Calculated properties

Within r2SCAN with HSE06 band edges, a Ni interstitial defect in ordered In0.125Al0.875N (space group #8) (alloy with an ordered atomic arrangement) (remark: a lower state may be missing; less sure for a partly filled d or f shell; the host's gap may be too narrow) is found to have a (+/2+) double donor level above the valence band of 1.92 eV, a (+/2+) double donor level below the conduction band of 2.61 eV, a (0/+) donor level above the valence band of 2.67 eV and a (0/+) donor level below the conduction band of 1.86 eV.
Tc replacing Ga in InGaZnO4 (space group #10) (ordered cation arrangement, net magnetization 3 μB (q = +1), 4 μB (q = 0)) was studied in r²SCAN (remark: one charge would lose its carrier to a band; this method missed its lab check), where its (0/+) donor level above the valence band equals 1.92 eV and its (0/+) donor level below the conduction band equals -0.13 eV.
Within r²SCAN, Co on B's site in BN (space group F-43m) (in its lowest form at each charge) (remark: the spin is unsure; not checked against measurements) is found to have a (0/+) donor level above the valence band of 0.90 eV, a pressure coefficient of the energy separation from the VBM up to the (+1/0) level of 4 meV/GPa and a d[E_C − ε(+1/0)]/dP of -1 meV/GPa.
A H interstitial defect complexed with N replacing O in rocksalt MgO (minimum-energy configuration at every charge state) was studied in HSE (remark: not checked against measurements), where its (0/+) donor level above the valence band equals 0.78 eV, its pressure coefficient of the energy separation from the VBM up to the (+1/0) level equals -8 meV/GPa and its d[E_C − ε(+1/0)]/dP equals 72 meV/GPa.